When the aqueous cleavage of the Si-N bond of Si(NH2)2(OH)-NHSiH3 (a cluster model of silicon nitride) by H3PO4 (1 further explicit water, etchant at 1 mol/L, associative path) is calculated with LC-ωPBE-D3(BJ)/SMD//B3LYP-D4 (remark: this method missed its lab check; no saddle was found, so a constrained structure stands in for it), the Gibbs free energy of the fourth transition state (Si-N bond cleavage) relative to the separated reactants at 25 °C is -42.2 kJ mol⁻¹.
When the band of the C-H stretch of CH3 bonded to N (the 2nd highest in wavenumber of 3 such; one mode per cell) at the reacting site after the step SiMe3(NMe2) → SiMe3* + NMe2* on clean h-La2O3(0001) surface (1.2 nm² per periodic cell) is calculated with rev-vdW-DF2 (remark: the product may have lower forms), the avg. bond length (stretching bonds) is 1.118 Å.
When one impact of a neutral 25 eV Xe atom on (2×1)-reconstructed silicon (100) surface with one hydrogen atom bonded to each dimer atom (impinging normally, impact parameters 1.92 Å (Si, 1.2 Å below the top) and 0.14 Å (Si, 2.5 Å below the top), slab 0 K, depth below the host's uppermost atom, negative if above) is calculated with r²SCAN molecular dynamics (remark: one trajectory, not a mean), the projectile depth at 1.3 fs is -3.42 Å, the projectile depth at 11.6 fs is -2.80 Å, the projectile depth at 22.3 fs is -2.15 Å, the projectile depth at 33.1 fs is -1.50 Å, the projectile depth at 44.1 fs is -0.85 Å and the projectile depth at 55.1 fs is -0.23 Å.
We ran r²SCAN ΔSCF on r²SCAN+rVV10 geometries on an Al atom (bonded to 3 N, and to O of the surface) of intact adsorbed Al(NMe2)3 on hydroxylated α-Al2O3(0001), with 15.3 bridging OH per nm² (coverage 0.73 per nm²) (remark: its lab check passed, but had no case like this) and found that its Al 2p3/2 binding energy shift relative to the substrate peak is -0.10 eV, its initial-state component of the Al 2p3/2 binding energy shift with respect to the substrate line is -0.22 eV and its Al 2p3/2 final-state shift vs. the substrate line is 0.12 eV.
We ran r²SCAN-D4//ωB97X-D3(BJ) on the gas-phase ligand exchange Ni(Me-amd)2 + BH3 → NiH(Me-amd) + BH2N(C(CH3)(NCH3))(CH3) (Me-amd: N,N'-dimethylacetamidinate) (remark: not checked against measurements; spin-contaminated) and found that its relative enthalpy ΔH of the singlet TS in step 1 of 2 at 298 K (separated reactants as zero) is -123.4 kJ mol⁻¹.
When an added hydrogen atom in amorphous Ti42C17N41 (avg. over cells, lowest-energy site occupancy 1/2, equilibrium with H2 (ideal gas)) is calculated with PBEsol on rescaled r²SCAN geometries (remark: not checked against measurements; a learned potential made the glass), the base-10 logarithm of the gas pressure in bar at 25 °C is -12.1, the base-10 logarithm of the gas pressure in bar at 100 °C is -8.3 and the base-10 logarithm of the gas pressure in bar at 400 °C is -1.5.
We ran r²SCAN ΔSCF on r²SCAN+rVV10 geometries on a C atom (bonded to 3 H and C) of intact adsorbed EtSH on pristine Cu2O (111) facet (adsorption density 0.81 nm⁻²) (remark: its lab check passed, but had no case like this; another termination may be more stable; the surface is metastable, as it has a lower form) and found that its C 1s BE (vs. E_vac of the adsorbate-free surface, one-point calibration to experiment) is 290.46 eV.
When the reaction CF2* → CF* + F* on Ir(100) is calculated with rev-vdW-DF2, the C–F distance in the transition state, breaking bond is 1.72 Å, the magnitude of the TS imaginary frequency with the slab atoms held fixed is 313 cm⁻¹, the net Bader charge on the adsorbate in the activated complex is -0.54 e and the zero-point vibrational energy correction to the forward reaction barrier is -0.04 eV.
When the Cu-La pair (Cu_i–La_Hf) in monoclinic hafnium dioxide in P21/c (charge +1, spin 1/2, about C1 symmetry, nucleus: Hf with 7 O at 2.06 to 2.21 Å and 1 Cu at 2.56 Å, 2.56 Å from the atom with the most spin) is calculated with r²SCAN on HSE06 geometries, the Voronoi spin population of the atom is -0.005 electrons.
When a Cl atom (bonded to 2 Ga of the surface) of reacted HfCl4 (split into Cl3Hf (on F and Ga) and Cl (on Ga)) on β-Ga2O3(010), fluorinated to 2.9 nm⁻² terminal and 8.7 nm⁻² bridging F (adsorption density 0.73 nm⁻²) is calculated with PBEsol ΔSCF on r²SCAN+rVV10 geometries (remark: its lab check passed, but had no case like this; the surface is metastable, as it has a lower form; other products may be lower), the Cl 2p3/2 BE (vs. E_vac of the adsorbate-free surface, one-point calibration to experiment) is 205.94 eV.
We ran optB88-vdW on rev-vdW-DF2 geometries on an ordered monolayer of the carboxylic acid C13H23F3O2 (R-COOH → RCOO* + ½ H2, R = 12,12,12-trifluorododecyl) on adsorbate-free TiN(100) (Γ = 3.74 molecules nm⁻², 1/cell) (remark: not checked against measurements; noisy by about 0.05 eV) and found that its work function of the surface without the monolayer is 3.20 eV.
When the intermediate in the aqueous cleavage of the Si-H bond of SiH2(SiH3)-H (a cluster model of silicon) by HF2⁻ with NH4⁺ (3 further explicit waters, etchant at 1 mol/L, its parts already together, associative path; at this point: adduct) is calculated with B3LYP-D4/C-PCM, the Si–H(leaving group) distance is 1.489 Å, the Si–F bond distance (new bond) is 1.946 Å and the angle subtended at the central atom by the added group and the leaving group is 86 degrees.